Computed values

formula  space group  case  method  remark  result
Si2O3Br2  R3  -  DFT-r2SCAN  -  density 2.97 g cm⁻³; formation energy ΔEcp relative to the most competing phases 27 meV/atom; E_coh 5.17 eV atom⁻¹
hafnium selenite  R-3  -  DD-RSH-CAM with spin-orbit coupling  -  computed energy by which the lowest direct gap exceeds the band gap with the DD-RSH-CAM functional 0.56 eV
V5Se2S6  C2/m  -  DFT-r2SCAN  -  G 48 GPa; Young's modulus (Y) 118 GPa
VBO4  I-4  temperature: 300  Boltzmann equation in PET-MAD, on a structure that the potential relaxed and DFT didn't  -  κC/(κP + κC) at 300 K (phonon BTE, ML potential) 4.73 %; four-phonon scattering fraction for heat-carrying phonons at 300 K (BTE, MLIP) 28.4 %; phonon mean free path at which the normalized cumulative κL reaches 0.5 (BTE with an MLFF, T = 300 K) 10.7 nm
Er2SnS5  Imm2  -  DFT-HSE06  4f levels left out  computed electronic band gap 2.53 eV
K2BiVO6  Pnma  -  DFT-HSE06  -  computed Eg^dir 2.83 eV
La3Sc2Al3O12  Ia-3d  temperature: 300  Boltzmann equation in PET-MAD, on a structure that the potential relaxed and DFT didn't  -  mean lattice thermal conductivity κL at 300 K (BTE, machine learning potential) 7.70 W/(m·K); κph at 300 K along the most thermally conductive direction, from the BTE using a machine learning potential (MLP) 7.70 W/(m·K); lowest directional lattice thermal conductivity at 300 K from the Boltzmann transport equation with a machine-learning interatomic potential 7.70 W/(m·K); lattice thermal conductivity anisotropy ratio κ_max/κ_min at 300 K (BTE, machine-learned potential) 1.00; average lattice thermal conductivity without isotope scattering at 300 K from the Boltzmann transport equation with a machine-learned interatomic potential 7.70 W/(m·K); average phonon broadening relative to mode frequency at 300 K from the BTE with a machine-learning force field 1.24 %
La2AlI3  P4/nmm  -  DFT-r2SCAN  -  density 5.32 g cm⁻³; E_coh 3.78 eV atom⁻¹; D(EF) 0.482 per eV per atom
CsLiMg3Bi2Se  Aem2  -  DFT-HSE06  -  computed Eg^dir 1.63 eV
Li6Mg7Ni12Ta2O27  P-3m1  temperature: 300  Boltzmann equation in r2SCAN+U  without scattering by spins  average lattice thermal conductivity at 300 K (r2SCAN+U) 7.00 W/(m·K); smallest principal value of the lattice thermal conductivity tensor at 300 K from the Boltzmann transport equation with r²SCAN+U 6.29 W/(m·K); κL,max/κL,min at 300 K from the r²SCAN+U phonon BTE 1.34
ScHfZrN3  P3m1  spin-orbit: if heavy  the Boltzmann equation for a metal (on r2SCAN's electron-phonon coupling, with PBEsol's spin-orbit correction)  -  phonon-limited electrical resistivity at 300 K (r2SCAN, including any spin-orbit correction) 17.89 μΩ-cm; minimum over directions of the phonon-limited resistivity ρ at 300 K (r2SCAN, with SOC correction if any) 16.64 μΩ-cm; resistivity along the most resistive direction divided by that along the least resistive (r²SCAN, any spin-orbit correction included) 1.27; electron MFP at 300 K (r²SCAN, incl. SOC correction if any) 6.5 nm; Drude relaxation time at 300 K (r2SCAN, with any spin-orbit correction) 6.9 fs; electrical resistivity of a square nanowire 8 nm wide at 300 K (r2SCAN, with any SOC correction) 27.5 μΩ-cm
Cu2TiO4  I41/amd  -  r2SCAN+U  -  computed electronic band gap 2.16 eV
HgIn2Se3Br2  C2  -  r2SCAN+rVV10  -  atomic volume 30.5 Å3/atom
TaSi2N4  P63/mmc  -  DFT-r2SCAN  -  formation enthalpy -1.19 eV atom⁻¹
LaSeS  Pnma  -  DFT-r2SCAN  -  computed electronic band gap 0.10 eV
Sc6CrS8  I4/mmm  -  r2SCAN+rVV10  -  density 3.49 g cm⁻³; formation energy ΔEcp relative to the most competing phases 61 meV/atom; E_coh 5.59 eV atom⁻¹; D(EF) 0.32 per eV per atom